| Compound | System | Method | Remark | Result |
|---|---|---|---|---|
| amorphous ternary oxide containing indium and zinc in a mole ratio of 1 to 5 | O atom (of those within 4 Å) whose 1s level changes most at an O vacancy (charge +2) | LAK on r2SCAN geometries | such values missed their lab check; a learned potential made the glass; some sites aren't minima in HSE06; some sites include a lasting rearrangement of the glass | ¹⁷O C_Q magnitude (mean of 25 sites) 2.42 MHz; lowest absolute value of C_Q(¹⁷O) across 25 sites 1.22 MHz; ¹⁷O C_Q magnitude (max of 25 sites) 5.45 MHz; 1σ dispersion in the magnitude of C_Q (e²qQ/h) for ¹⁷O over 25 sites 0.98 MHz; ¹⁷O NMR quadrupolar coupling magnitude abs(C_Q), averaged over the 3 sites with 2 O–In and 2 O–Zn bonds each 2.86 MHz; ¹⁷O NMR quadrupolar coupling magnitude abs(C_Q), averaged over the 11 sites with 1 O–In and 3 O–Zn bonds each 2.45 MHz |
| amorphous mixed oxide of indium, gallium and zinc in the atomic proportions 2:1:3 | O atom (of those within 4 Å) whose 1s level changes most at an O vacancy holding two H (charge 0) | DFT (r2SCAN) | such values missed their lab check; a learned potential made the glass | ¹⁷O C_Q magnitude (mean of 7 sites) 3.04 MHz; lowest absolute value of C_Q(¹⁷O) across 7 sites 1.27 MHz; ¹⁷O C_Q magnitude (max of 7 sites) 4.25 MHz; 1σ dispersion in the magnitude of C_Q (e²qQ/h) for ¹⁷O over 7 sites 0.99 MHz |
| amorphous Ga2O3 | O atom (of those within 4 Å) whose 1s level changes most at an O vacancy (charge 0) | LAK on r2SCAN geometries | such values missed their lab check; a learned potential made the glass; some sites include a lasting rearrangement of the glass | ¹⁷O C_Q magnitude (mean of 33 sites) 5.06 MHz; lowest absolute value of C_Q(¹⁷O) across 33 sites 2.34 MHz; ¹⁷O C_Q magnitude (max of 33 sites) 6.92 MHz; 1σ dispersion in the magnitude of C_Q (e²qQ/h) for ¹⁷O over 33 sites 0.99 MHz; mean magnitude of the nuclear quadrupole coupling constant C_Q of ¹⁷O over the 28 sites bonded to 3 Ga 5.26 MHz |
| amorphous ternary oxide containing indium and zinc in a mole ratio of 1 to 2 | O atom (of those within 4 Å) whose 1s level changes most at an O vacancy (charge +2) | DFT (r2SCAN) | such values missed their lab check; a learned potential made the glass; some sites aren't minima in HSE06; some sites include a lasting rearrangement of the glass | ¹⁷O NMR quadrupolar coupling magnitude abs(C_Q), averaged over the 10 sites with 1 O–In and 3 O–Zn bonds each 2.83 MHz; mean magnitude of the nuclear quadrupole coupling constant C_Q of ¹⁷O over the 5 sites bonded to 4 Zn 2.98 MHz |
| amorphous ternary oxide containing indium and gallium in a mole ratio of 1 to 2 | hydroxyl's O at an O vacancy holding two H (charge +2) | LAK on r2SCAN geometries | such values missed their lab check; a learned potential made the glass; some sites aren't minima in HSE06; some sites include a lasting rearrangement of the glass | ¹⁷O C_Q magnitude (mean of 8 sites) 6.15 MHz; lowest absolute value of C_Q(¹⁷O) across 8 sites 4.60 MHz; ¹⁷O C_Q magnitude (max of 8 sites) 7.37 MHz; 1σ dispersion in the magnitude of C_Q (e²qQ/h) for ¹⁷O over 8 sites 0.95 MHz |
| amorphous ternary oxide containing indium and zinc in a mole ratio of 1 to 3 | hydroxyl's O at an O vacancy holding two H (charge +2) | LAK on r2SCAN geometries | such values missed their lab check; a learned potential made the glass | ¹⁷O C_Q magnitude (mean of 7 sites) 5.71 MHz; lowest absolute value of C_Q(¹⁷O) across 7 sites 4.33 MHz; ¹⁷O C_Q magnitude (max of 7 sites) 6.67 MHz; 1σ dispersion in the magnitude of C_Q (e²qQ/h) for ¹⁷O over 7 sites 0.89 MHz |
| low-density a-InGaZnO4 (ρ = 4.75 g/cm³) | O atom (of those within 4 Å) whose 1s level changes most at an O vacancy (charge 0) | HSE06 on r2SCAN geometries | such values missed their lab check; a learned potential made the glass; some sites aren't minima in HSE06; some sites include a lasting rearrangement of the glass | ¹⁷O C_Q magnitude (mean of 32 sites) 4.79 MHz; lowest absolute value of C_Q(¹⁷O) across 32 sites 2.76 MHz; ¹⁷O C_Q magnitude (max of 32 sites) 6.43 MHz; 1σ dispersion in the magnitude of C_Q (e²qQ/h) for ¹⁷O over 32 sites 1.00 MHz |
| amorphous mixed oxide of indium, gallium and zinc in the atomic proportions 5:1:6 | O atom (of those within 4 Å) whose 1s level changes most at an O vacancy (charge 0) | LAK on r2SCAN geometries | such values missed their lab check; a learned potential made the glass; some sites may ionize in a larger cell; some sites include a lasting rearrangement of the glass | ¹⁷O NMR quadrupolar coupling magnitude abs(C_Q), averaged over the 5 sites with 1 O–In and 3 O–Zn bonds each 2.55 MHz |